[RPBE-D3//r2SCAN+rVV10] trisilylamine adsorbed on bare rutile SnO2(110), adsorbed without dissociation, 0.78/nm² (remark: not checked against measurements; depends on the slab's thickness; at best metastable, as a reacted form is lower in r2SCAN+rVV10): adsorption energy, negative when adsorption is favourable = -0.94 eV
[r2SCAN+rVV10] CO adsorbed on the clean InP(110) surface, adsorbed without dissociation, 0.68/nm² (remark: this method missed its lab check): adsorption energy, negative when adsorption is favourable = -0.40 eV
[rev-vdW-DF2//r2SCAN+rVV10] RuO4 on amorphous SiO2 (4.1 F per nm²), adsorbed without dissociation, 0.69/nm² (remark: not checked against measurements; one small patch, and a learned potential made the glass; the surface is metastable, as it has a lower form): adsorption energy, negative when adsorption is favourable = -0.40 eV
[rev-vdW-DF2] SiClF3 adsorbed on the Co/Si-terminated CoSi(100) surface (remark: this method missed its lab check): surface binding energy of the adsorbate, E_b (negative if bound) = -0.41 eV, energy of formation from HF(g), SiH4(g), HCl(g) and H2(g) = -5.05 eV
[RPBE-D3//r2SCAN+rVV10] atomic Cl adsorbed on bare GaSb(110), coverage 0.63 per nm² (remark: the same calculation in r2SCAN+rVV10 missed its lab check; a self-trapped state could be lower; the gap nearly closes, so it's sensitive to the cell and method): adsorption energy, negative when adsorption is favourable = -2.91 eV, E(adsorbate/surface) − E(surface) − ½E(Cl2) = -1.61 eV
[rev-vdW-DF2] ZrCp(NMe2)3 adsorbed on bare Pt(111), adsorbed without dissociation, 0.94/nm² (remark: the same calculation in r2SCAN+rVV10 missed its lab check): adsorption energy, negative when adsorption is favourable = -2.91 eV
[r2SCAN+rVV10] ZnMe2 adsorbed on hydroxylated wurtzite ZnO(0001), with 5.6 bridging OH per nm², adsorbed without dissociation, 0.92/nm² (remark: not checked against measurements; the slab has an unscreened polarization field; at best metastable, as a reacted form is lower in r2SCAN+rVV10; a bond of the surface opens): adsorption energy, negative when adsorption is favourable = -1.11 eV
[rev-vdW-DF2] (2,4-dimethylpentadienyl)(ethylcyclopentadienyl)ruthenium adsorbed on bare θ-TaN(0001), ending in Ta, adsorbed without dissociation, 1.12/nm² (remark: the same calculation in r2SCAN+rVV10 missed its lab check; partly dissociated, with a bond stretched by over 18%; the surface is metastable, as it has a lower form; at best metastable, as a reacted form is lower in r2SCAN+rVV10): adsorption energy, negative when adsorption is favourable = -4.87 eV
[r2SCAN+rVV10//rev-vdW-DF2] NH3 on Ru(0001) with 2.0 preadsorbed CH2CHCHCH2 per nm², surface cell area 1.02 nm² (remark: the same calculation in rev-vdW-DF2 missed its lab check on clean surfaces): surface binding energy of the adsorbate, E_b (negative if bound) = -0.85 eV, change in adsorbate binding energy from the clean surface (positive = weakened, negative = strengthened) = 0.45 eV
[ωB97M-V//r2SCAN+rVV10] Mo(NtBu)2(NMe2)2 adsorbed on Si0.5Ge0.5(100)-(2×1), with one H on each dimer atom, coverage 0.41 per nm², intact (remark: not checked against measurements; one random arrangement of the alloy): adsorption energy, negative when adsorption is favourable = -0.87 eV
[RPBE-D3//r2SCAN+rVV10] Cr(CO)6 adsorbed on the hydroxylated monoclinic ZrO2 (-111) surface (4.5 bridging OH/nm²), adsorbed without dissociation, 0.75/nm² (remark: not checked against measurements): adsorption energy, negative when adsorption is favourable = -0.51 eV
[rev-vdW-DF2] SiH3OCH3 adsorbed on Si-terminated NbSi2(10-12) (remark: this method missed its lab check; some starts fell apart, so it may be short-lived): surface binding energy of the adsorbate, E_b (negative if bound) = -1.18 eV, energy of formation from CH4(g), H2O(g), SiH4(g) and H2(g) = -0.70 eV
[RPA@PBEsol//r2SCAN+rVV10] ethyl alcohol adsorbed on an uncovered copper (111) surface, adsorbed without dissociation, 1.14/nm² (remark: this method missed its lab check): adsorption energy, negative when adsorption is favourable = -0.34 eV
[r2SCAN+rVV10] Mo(CO)6 on the bare (001) surface of TiSi2 in the C54 structure, adsorbed without dissociation, 0.64/nm² (remark: not checked against measurements; the thin slab distorts; the surface is metastable, as it has a lower form; at best metastable, as a reacted form is lower in r2SCAN+rVV10): adsorption energy, negative when adsorption is favourable = -3.37 eV
[rev-vdW-DF2] Al(acac)(CH3)2 adsorbed on Al-terminated θ-CuAl2(001), acac: acetylacetonate (remark: this method missed its lab check): surface binding energy of the adsorbate, E_b (negative if bound) = -1.95 eV, reaction energy to form it from solid aluminum and gaseous CH4, H2O and H2 = 2.73 eV
[HSE06-D3//r2SCAN+rVV10] SiH4 adsorbed on AlN(0001) with OH on 3/4 of the top Al atoms and H2O on the remaining 1/4, adsorbed without dissociation, 1.00/nm² (remark: not checked against measurements; the slab has an unscreened polarization field; the surface is metastable, as it has a lower form): adsorption energy, negative when adsorption is favourable = -0.26 eV
[r2SCAN+rVV10] GaEt3 adsorbed on Ir(111), with a quarter layer of O in fcc hollows (2×2), coverage 0.98 per nm², intact (remark: not checked against measurements; at best metastable, as a reacted form is lower in r2SCAN+rVV10): adsorption energy, negative when adsorption is favourable = -1.89 eV
[r2SCAN+rVV10] TiF4/Co(0001), clean surface, adsorbed without dissociation, 1.19/nm² (remark: this method missed its lab check): adsorption energy, negative when adsorption is favourable = -0.75 eV
[RPA+rSE@PBEsol//r2SCAN+rVV10] NH3 adsorbed on the clean In0.5Ga0.5As(110) surface, adsorbed without dissociation, 0.69/nm² (remark: this method missed its lab check; the alloy is an ordered stand-in): adsorption energy, negative when adsorption is favourable = -1.22 eV
[optB88-vdW//rev-vdW-DF2] AlCpI2 adsorbed on Al/Ir-terminated IrAl(110) (remark: the same calculation in rev-vdW-DF2 missed its lab check; some starts fell apart, so it may be short-lived): surface binding energy of the adsorbate, E_b (negative if bound) = -3.42 eV, reaction energy to form it from solid aluminum and gaseous CH4, HI and H2 = 0.26 eV
[RPBE] C2H4 adsorbed on bare W(110), coverage 0.88 per nm², intact (remark: the same calculation in r2SCAN+rVV10 missed its lab check): adsorption energy, negative when adsorption is favourable = -1.09 eV
[r2SCAN+rVV10//rev-vdW-DF2] N2 adsorbed on the Ni(111) surface (remark: the same calculation in rev-vdW-DF2 missed its lab check): surface binding energy of the adsorbate, E_b (negative if bound) = -0.59 eV, E_f (vs. NH3(g), H2(g)) = 1.40 eV
[HSE06-D3//r2SCAN+rVV10] MeSO3H adsorbed on amorphous Al2O3 with 7.2 OH per nm², adsorbed without dissociation, 0.90/nm² (remark: not checked against measurements; one small patch, and a learned potential made the glass; the surface is metastable, as it has a lower form; at best metastable, as a reacted form is lower in r2SCAN+rVV10): adsorption energy, negative when adsorption is favourable = -1.45 eV
[RPBE-D3//r2SCAN+rVV10] EtSH adsorbed on Si(100)-(2×1), with one NH2 and one H on each dimer, and every NH2 on the same side of the row, adsorbed without dissociation, 0.85/nm² (remark: not checked against measurements): adsorption energy, negative when adsorption is favourable = -0.38 eV